Simulation summary

We ran r2SCAN on F bound to the C vacancy in Ti2CN [I41/amd] (remark: not checked against measurements; the lowest interstitial has a host atom off its site, which may take a high barrier to reach; in the undisturbed crystal it would dissolve less, bind to vacancies much more strongly and perhaps move faster; the lone vacancy reconstructs, with one N atom moved from its own site to a site of C) and found that its common logarithm of the vacancy content per matrix atom that puts half of the F in F–vacancy complexes at 100 °C is -68.7, its common logarithm of the vacancy content per matrix atom that puts half of the F in F–vacancy complexes at 400 °C is -38.1 and its common logarithm of the vacancy content per matrix atom that puts half of the F in F–vacancy complexes at 800 °C is -23.9.